crystal; space group; method; magnetisation [T]; spin polarisation at Fermi level [%]
Fe-Ni-Pt compound Fe3Ni4Pt; Pmma, No. 51; DFT (r2SCAN); 1.50; -45